Computed values

Calculations on Cr$_{5}$Ir (Cmmm) with DFT-r2SCAN yield a site-resolved magnetic moment (Ir) of 0.17 μB.

With DFT-r2SCAN, we obtain for EuV$_{2}$O$_{6}$(IO$_{3}$) (Pbcm) a site-resolved magnetic moment (Eu) of 5.97 μB.

With DFT-r2SCAN, we obtain for MoMnNi$_{14}$ (P4/mmm) a site-resolved magnetic moment (Mn) of 3.67 μB.

Calculations on Y2Ru3Al (R-3m) with DFT-r2SCAN yield a site-resolved magnetic moment (Y) of -0.13 μB and a site-resolved magnetic moment (Ru) of 0.84 μB.

With DFT-r2SCAN, we obtain for Ba$_{2}$ScRhO$_{6}$ (Fm$\bar{3}$m) a site-resolved magnetic moment (Rh) of 0.88 μB and a site-resolved magnetic moment (O) of 0.14 μB.

With DFT-r2SCAN, we obtain for Cu2AsO4 (I41/amd) a site-resolved magnetic moment (Cu) of 0.39 μB and a site-resolved magnetic moment (O) of 0.06 μB.

Calculations on CuCr$_{2}$O$_{5}$ (C2/c) with r²SCAN+U yield a site-resolved magnetic moment (Cu) of -0.58 μB and a site-resolved magnetic moment (Cr) of 1.81 μB.

With DFT-r2SCAN, we obtain for BaMnRhO$_{6}$ (P312) a site-resolved magnetic moment (Mn) of 2.33 μB, a site-resolved magnetic moment (Rh) of -1.10 μB and a site-resolved magnetic moment (O) of -0.19 μB.

Calculations on CaRu$_{3}$O$_{12}$ (R3c) with DFT-r2SCAN yield a site-resolved magnetic moment (Ru) of 0.25 μB.

Calculations on Na3ScPu2Se6 (C2/m) with r²SCAN+rVV10 yield a site-resolved magnetic moment (Sc) of 0.03 μB and a site-resolved magnetic moment (Pu) of 4.80 μB.

Calculations on NiCrAsO6 (P42nm) with r²SCAN+U yield a site-resolved magnetic moment (Ni) of 1.37 μB and a site-resolved magnetic moment (Cr) of 1.64 μB.

With DFT-r2SCAN, we obtain for Ta$_{2}$FeRh$_{9}$ (P4/mmm) a site-resolved magnetic moment (Fe) of 3.42 μB.

With r²SCAN+U, we obtain for orthorhombic Rb2UCl5 (Pnma) a site-resolved magnetic moment (U) of 2.73 μB.

Calculations on ZrCrAl$_{5}$ (P4/mmm) with DFT-r2SCAN yield a site-resolved magnetic moment (Zr) of -0.08 μB and a site-resolved magnetic moment (Cr) of 2.57 μB.

With DFT-r2SCAN, we obtain for Y$_{7}$Ru$_{2}$Te$_{2}$ (Imm2) a site-resolved magnetic moment (Ru) of 0.04 μB.

With DFT-r2SCAN, we obtain for Cu$_{4}$CrS$_{4}$ (I$\bar{4}$2m) a site-resolved magnetic moment (Cr) of 2.19 μB and a site-resolved magnetic moment (S) of -0.04 μB.

With r²SCAN+U, we obtain for Ba$_{2}$NpRuO$_{6}$ (Fm$\bar{3}$m) a site-resolved magnetic moment (Np) of 2.43 μB, a site-resolved magnetic moment (Ru) of -1.05 μB and a site-resolved magnetic moment (O) of -0.08 μB.

Calculations on CoNi$_{2}$ (I4/mmm) with DFT-r2SCAN yield a site-resolved magnetic moment (Co) of 2.00 μB and a site-resolved magnetic moment (Ni) of 0.76 μB.

With r²SCAN+rVV10, we obtain for K$_{6}$TaAs$_{4}$ (P6$_{3}$mc) a site-resolved magnetic moment (Ta) of -0.08 μB.

With r²SCAN+rVV10, we obtain for RbCuPuCl$_{5}$ (C2/c) a site-resolved magnetic moment (Cu) of -0.04 μB and a site-resolved magnetic moment (Pu) of 4.74 μB.

With DFT-r2SCAN, we obtain for NaCuMnSe2S (Cmcm) a site-resolved magnetic moment (Cu) of -0.14 μB, a site-resolved magnetic moment (Mn) of 3.67 μB, a site-resolved magnetic moment (Se) of -0.13 μB and a site-resolved magnetic moment (S) of -0.13 μB.

Calculations on Ti$_{2}$MnCoRh$_{2}$Al$_{2}$ (P$\bar{4}$m2) with DFT-r2SCAN yield a site-resolved magnetic moment (Ti) of -0.17 μB, a site-resolved magnetic moment (Mn) of 3.37 μB and a site-resolved magnetic moment (Co) of -1.53 μB.

Calculations on Ra$_{2}$CrUO$_{6}$ (Fm$\bar{3}$m) with r²SCAN+U yield a site-resolved magnetic moment (Cr) of 2.50 μB and a site-resolved magnetic moment (U) of -0.87 μB.

Calculations on Ag(AsF$_{6}$)$_{2}$ (P$\bar{1}$) with r²SCAN+rVV10 yield a site-resolved magnetic moment (Ag) of 0.61 μB.